DFT results

Within harmonic transition-state theory on r2SCAN+rVV10//rev-vdW-DF2, splitting of Hf(NH3)F4* into HfF4* + NH3* on the mixed hafnium/nitrogen-terminated HfN(100) surface (remark: the same calculation in rev-vdW-DF2 missed its lab check on barriers) is found to have a log10 of the forward rate constant in s⁻¹ at 200 °C of 2.3, a log10 of the forward rate constant in s⁻¹ at 300 °C of 4.2, a log10 of the forward rate constant in s⁻¹ at 400 °C of 5.5 and a lg(k_rev/s⁻¹) at 300 °C, site-normalised, unit coverages of 4.9. AlCl2F(a) → AlClF(a) + Cl(a) on the Al-terminated (10-11) face of Ni2Al3 was studied in harmonic transition-state theory on r2SCAN+rVV10//rev-vdW-DF2 (remark: the same calculation in rev-vdW-DF2 missed its lab check on barriers), where its log10 of the forward rate constant in s⁻¹ at 200 °C equals 7.7, its log10 of the forward rate constant in s⁻¹ at 300 °C equals 8.6, its log10 of the forward rate constant in s⁻¹ at 400 °C equals 9.3, its lg(k_rev/s⁻¹) at 300 °C, site-normalised, unit coverages equals 9.9 and its reactive sticking coefficient at 300 °C (log10) equals 0.0. Cu(acac)2(ads) → Cu(acac)(ads) + acac(ads) on CH3-precovered θ-CuAl2(001), Al termination (3.8 CH3/nm²) (1.83 nm² cell, acac: acetylacetonate) was studied in harmonic transition-state theory on rev-vdW-DF2 (remark: this method missed its lab check on clean surfaces' barriers; the surface itself rearranges; an adsorbed state may be short-lived; it may split as it lands; the search may have missed a lower arrangement of the layer; may be too fast, as any rise to the separated fragments isn't counted), where its log10 of the forward rate constant in s⁻¹ at 200 °C equals 8.7 and its log10 of the forward rate constant in s⁻¹ at 300 °C equals 9.4. Within harmonic transition-state theory on RPBE//rev-vdW-DF2, the reaction SiHCl2* → SiHCl* + Cl* on Si/Ti-terminated C54-TiSi2(131) (axes a < b < c) (remark: no saddle, as the path falls straight to the products) is found to have a log10 of the forward rate constant in s⁻¹ at 200 °C of 13.0, a log10 of the forward rate constant in s⁻¹ at 300 °C of 13.1, a log10 of the forward rate constant in s⁻¹ at 400 °C of 13.1 and a lg(k_rev/s⁻¹) at 300 °C, site-normalised, unit coverages of 4.3. Within harmonic transition-state theory on RPBE//rev-vdW-DF2, the elementary step Al(CH3)Cl2* + * → AlCl2* + CH3* on Rh(100) (remark: the saddle is mainly another motion than the bond's breaking) is found to have a log10 of the forward rate constant in s⁻¹ at 200 °C of 11.0, a log10 of the forward rate constant in s⁻¹ at 300 °C of 11.2, a log10 of the forward rate constant in s⁻¹ at 400 °C of 11.3, a lg(k_rev/s⁻¹) at 300 °C, site-normalised, unit coverages of 9.2 and a reactive sticking coefficient at 300 °C (log10) of 0.0. Within harmonic transition-state theory on rev-vdW-DF2, the surface reaction SiH3Cl_ad → SiH2Cl_ad + H_ad on Si-terminated WSi2(112) (tetragonal phase) in the presence of 6.4 coadsorbed Br per nm² (1.24 nm² cell) (remark: this method missed its lab check on clean surfaces' barriers; the surface itself rearranges; the layer has a lower arrangement that the search missed; the layer rearranges into a higher form than its reference, and a lower one may exist) is found to have a log10 of the forward rate constant in s⁻¹ at 200 °C of -0.4, a log10 of the forward rate constant in s⁻¹ at 300 °C of 1.8 and a log10 of the forward rate constant in s⁻¹ at 400 °C of 3.3. Within harmonic transition-state theory on RPBE//rev-vdW-DF2, the reaction Si2H6* → 2 SiH3* on Si-terminated MnP-type RhSi(011) (axes b < a < c) precovered with 12.6 Si per nm² (1.58 nm² cell) (remark: the search may have missed a lower arrangement of the layer; the reactant is unbound in this method, so this means little) is found to have a log10 of the forward rate constant in s⁻¹ at 200 °C of 1.7, a log10 of the forward rate constant in s⁻¹ at 300 °C of 3.5 and a log10 of the forward rate constant in s⁻¹ at 400 °C of 4.7. Within harmonic transition-state theory on RPBE//rev-vdW-DF2, the reaction SiH3CH3* → CH3* + SiH3* on Si-terminated tetragonal MoSi2(112) precovered with 9.7 CO per nm² (1.24 nm² cell) (remark: the surface itself rearranges; the layer rearranges into a lower form than its reference; an adsorbed state may be short-lived; the layer has a lower arrangement that the search missed; the barrier may be too high, as the path starts above the reactants' lowest state; counts from the reactant's rearranged layer; the top may be too high, as its layer is in a higher form than the reactant's; may include a further rebuilding of the surface; only an estimate, as no saddle converged; the reactant is unbound in this method, so this means little) is found to have a log10 of the forward rate constant in s⁻¹ at 200 °C of -21.0, a log10 of the forward rate constant in s⁻¹ at 300 °C of -15.3 and a log10 of the forward rate constant in s⁻¹ at 400 °C of -11.3. the reaction Ni(CH2CHCH)* → Ni* + CH2CHCH* on Ni/Si-terminated NiSi(010) (axes b < a < c) was studied in harmonic transition-state theory on rev-vdW-DF2 (remark: this method missed its lab check on barriers), where its log10 of the forward rate constant in s⁻¹ at 200 °C equals 4.5, its log10 of the forward rate constant in s⁻¹ at 300 °C equals 6.0, its log10 of the forward rate constant in s⁻¹ at 400 °C equals 7.0 and its lg(k_rev/s⁻¹) at 300 °C, site-normalised, unit coverages equals 5.3. Within harmonic transition-state theory on optB88-vdW//rev-vdW-DF2, the reaction Ir(MeCp)(cod)* → Ir(cyclo[C(CH2)CHCHCHCH])(cod)* + H* on Ir(111) precovered with 5.0 O per nm² (1.61 nm² cell, cod: 1,5-cyclooctadiene) (remark: the same calculation in rev-vdW-DF2 missed its lab check on clean surfaces' barriers; may be too fast, as any rise to the separated fragments isn't counted) is found to have a log10 of the forward rate constant in s⁻¹ at 200 °C of 5.0, a log10 of the forward rate constant in s⁻¹ at 300 °C of 6.4 and a log10 of the forward rate constant in s⁻¹ at 400 °C of 7.4. the elementary step CH3CH2OH* ⟶ CH3CHOH* + H* on a Ru(0001) surface precovered with hexafluoroacetylacetonate at 1.3 nm⁻² (1.59 nm² cell, hfac: hexafluoroacetylacetonate) was studied in harmonic transition-state theory on RPBE//rev-vdW-DF2, where its log10 of the forward rate constant in s⁻¹ at 200 °C equals 2.9, its log10 of the forward rate constant in s⁻¹ at 300 °C equals 4.6, its log10 of the forward rate constant in s⁻¹ at 400 °C equals 5.8 and its lg(k_rev/s⁻¹) at 300 °C, site-normalised, unit coverages equals 7.0. Within harmonic transition-state theory on optB88-vdW//rev-vdW-DF2, the reaction CoCp(CO)2* → Co(CO)2* + (Cp)* on Si-terminated CoSi2(111) precovered with 2.0 (Cp) per nm² (1.49 nm² cell) (remark: the same calculation in rev-vdW-DF2 missed its lab check on clean surfaces' barriers; the layer rearranges into a higher form than its reference, and a lower one may exist; the search may have missed a lower arrangement of the layer; DFT didn't follow the whole path; may be too fast, as any rise to the separated fragments isn't counted) is found to have a log10 of the forward rate constant in s⁻¹ at 200 °C of 3.0, a log10 of the forward rate constant in s⁻¹ at 300 °C of 4.9 and a log10 of the forward rate constant in s⁻¹ at 400 °C of 6.3. Within harmonic transition-state theory on optB88-vdW//rev-vdW-DF2, RuF5* → RuF4* + F* on the Al-terminated RuAl(100) surface with 2.8 CH3CH(CH2)CH3/nm² preadsorbed (1.07 nm² cell) (remark: the same calculation in rev-vdW-DF2 missed its lab check on clean surfaces' barriers; it may split as it lands; may be too fast, as any rise to the separated fragments isn't counted) is found to have a log10 of the forward rate constant in s⁻¹ at 200 °C of 6.6, a log10 of the forward rate constant in s⁻¹ at 300 °C of 7.8 and a log10 of the forward rate constant in s⁻¹ at 400 °C of 8.6. the reaction MoHCp(CO)3* → MoH(CO)3* + (Cp)* on Mo(110) precovered with 9.1 NH per nm² (1.75 nm² cell) was studied in harmonic transition-state theory on optB88-vdW//rev-vdW-DF2 (remark: the same calculation in rev-vdW-DF2 missed its lab check on clean surfaces' barriers; an adsorbed state may be short-lived; it may split as it lands; the layer has a lower arrangement that the search missed; the barrier may be far too high, as the path may not begin at the reactant's lowest pose; only an estimate, as no saddle converged; may be too fast, as any rise to the separated fragments isn't counted), where its log10 of the forward rate constant in s⁻¹ at 200 °C equals -16.1, its log10 of the forward rate constant in s⁻¹ at 300 °C equals -10.6 and its log10 of the forward rate constant in s⁻¹ at 400 °C equals -6.8. the reaction O2* → 2 O* on Si-terminated ZrSi2(021) (axes c < a < b) was studied in harmonic transition-state theory on rev-vdW-DF2 (remark: this method missed its lab check on barriers; it probably has a faster way to split; the saddle is mainly another motion than the bond's breaking), where its log10 of the forward rate constant in s⁻¹ at 200 °C equals 11.9, its log10 of the forward rate constant in s⁻¹ at 300 °C equals 12.0, its log10 of the forward rate constant in s⁻¹ at 400 °C equals 12.1, its lg(k_rev/s⁻¹) at 300 °C, site-normalised, unit coverages equals -30.9 and its reactive sticking coefficient at 300 °C (log10) equals 0.0. the reaction Sc(N(CH3)2)3* → Sc(N(CH3)2)2* + N(CH3)2* on Al/Sc-terminated Al3Sc(111) precovered with 15.3 Al per nm² (2.03 nm² cell) was studied in harmonic transition-state theory on rev-vdW-DF2 (remark: this method missed its lab check on clean surfaces' barriers; the surface itself rearranges; an adsorbed state may be short-lived; only an estimate, as no saddle converged; may be too fast, as any rise to the separated fragments isn't counted), where its log10 of the forward rate constant in s⁻¹ at 200 °C equals 2.3, its log10 of the forward rate constant in s⁻¹ at 300 °C equals 4.1 and its log10 of the forward rate constant in s⁻¹ at 400 °C equals 5.4. CHNH* → HCN* + H* on Pt(111) was studied in harmonic transition-state theory on RPBE//rev-vdW-DF2, where its log10 of the forward rate constant in s⁻¹ at 200 °C equals 0.3, its log10 of the forward rate constant in s⁻¹ at 300 °C equals 2.5, its log10 of the forward rate constant in s⁻¹ at 400 °C equals 4.1 and its lg(k_rev/s⁻¹) at 300 °C, site-normalised, unit coverages equals 5.0. the reaction MoI* + H* → Mo* + HI* on Si-terminated Mo5Si3(110) was studied in harmonic transition-state theory on optB88-vdW//rev-vdW-DF2 (remark: the same calculation in rev-vdW-DF2 missed its lab check on barriers; the path's real top is probably higher; only an estimate, as no saddle converged), where its log10 of the site-normalized forward rate constant in s⁻¹ at unit coverages, 200 °C equals -15.4, its log10 of the site-normalized forward rate constant in s⁻¹ at unit coverages, 300 °C equals -10.3, its log10 of the site-normalized forward rate constant in s⁻¹ at unit coverages, 400 °C equals -6.7 and its lg(k_rev/s⁻¹) at 300 °C, site-normalised, unit coverages equals 11.9. Within harmonic transition-state theory on optB88-vdW//rev-vdW-DF2, the breakdown of surface-bound CCHCHCHC to adsorbed CHCHC and CHC fragments on (010)-oriented ScSi (Sc/Si surface termination, unit cell edges c < a < b) (remark: the same calculation in rev-vdW-DF2 missed its lab check on barriers; a much lower path may exist) is found to have a log10 of the forward rate constant in s⁻¹ at 200 °C of -3.6, a log10 of the forward rate constant in s⁻¹ at 300 °C of -0.6, a log10 of the forward rate constant in s⁻¹ at 400 °C of 1.5 and a lg(k_rev/s⁻¹) at 300 °C, site-normalised, unit coverages of 1.5. Within harmonic transition-state theory on optB88-vdW//rev-vdW-DF2, SiH3OCH3* → CH3O* + SiH3* on the Si-terminated HfSi(210) surface (b < c < a) (remark: the same calculation in rev-vdW-DF2 missed its lab check on barriers) is found to have a log10 of the forward rate constant in s⁻¹ at 200 °C of 10.3, a log10 of the forward rate constant in s⁻¹ at 300 °C of 10.7, a log10 of the forward rate constant in s⁻¹ at 400 °C of 11.0, a lg(k_rev/s⁻¹) at 300 °C, site-normalised, unit coverages of 8.2 and a reactive sticking coefficient at 300 °C (log10) of 0.0. Within harmonic transition-state theory on RPBE//rev-vdW-DF2, NbI5* → NbI4* + I* on the Si-terminated NbSi2(10-12) surface with 3.3 N(CH3)2/nm² preadsorbed (1.53 nm² cell) (remark: the barrier may be too high, as the path starts above the reactants' lowest state; the saddle has no imaginary mode on a rigid slab; the surface itself rearranges; the layer rearranges into a higher form than its reference, and a lower one may exist; the search may have missed a lower arrangement of the layer; may be too fast, as any rise to the separated fragments isn't counted; the reactant is unbound in this method, so this means little) is found to have a log10 of the forward rate constant in s⁻¹ at 200 °C of 4.0, a log10 of the forward rate constant in s⁻¹ at 300 °C of 5.5 and a log10 of the forward rate constant in s⁻¹ at 400 °C of 6.5. Within harmonic transition-state theory on r2SCAN+rVV10//rev-vdW-DF2, Al(C2H5)2F* → Al(C2H5)F* + C2H5* on D0₂₃ ZrAl3(110) (Al-terminated) (remark: the same calculation in rev-vdW-DF2 missed its lab check on barriers) is found to have a log10 of the forward rate constant in s⁻¹ at 200 °C of 12.2, a log10 of the forward rate constant in s⁻¹ at 300 °C of 12.2, a log10 of the forward rate constant in s⁻¹ at 400 °C of 12.3, a lg(k_rev/s⁻¹) at 300 °C, site-normalised, unit coverages of 12.0 and a reactive sticking coefficient at 300 °C (log10) of 0.0. Within harmonic transition-state theory on RPBE//rev-vdW-DF2, the reaction Co(acac)2* → Co(CH3C(O)CHC(CH2)O)(acac)* + H* on Co/Si-terminated CoSi(100) precovered with 5.1 CH3 per nm² (1.56 nm² cell, acac: acetylacetonate) (remark: may be too fast, as any rise to the separated fragments isn't counted; the reactant is unbound in this method, so this means little) is found to have a log10 of the forward rate constant in s⁻¹ at 200 °C of -20.8, a log10 of the forward rate constant in s⁻¹ at 300 °C of -15.4 and a log10 of the forward rate constant in s⁻¹ at 400 °C of -11.6. CH3CH(CH2)CH3(a) → CH3C(CH2)CH3(a) + H(a) on the Al-terminated (100) face of NiAl was studied in harmonic transition-state theory on optB88-vdW//rev-vdW-DF2 (remark: the same calculation in rev-vdW-DF2 missed its lab check on barriers; the barrier may be too low, as DFT didn't follow the whole path), where its log10 of the forward rate constant in s⁻¹ at 200 °C equals 6.2, its log10 of the forward rate constant in s⁻¹ at 300 °C equals 7.4, its log10 of the forward rate constant in s⁻¹ at 400 °C equals 8.3 and its lg(k_rev/s⁻¹) at 300 °C, site-normalised, unit coverages equals 3.5.